First-principles data

formula & space group & method & ΔH_f [eV per atom] & expt. \\
\hline
Sn3SSe2 & Cmcm & PET-MAD-S 1.6 (machine-learned potential) & -0.42 & - \\
wurtzite GaAs & P63mc & PET-MAD-S 1.6+D3(BJ) (machine-learned potential) & -0.43 & GaAs (F-43m): formation enthalpy = -17.7 kcal/mol, or -0.384 eV/atom (298 K) \\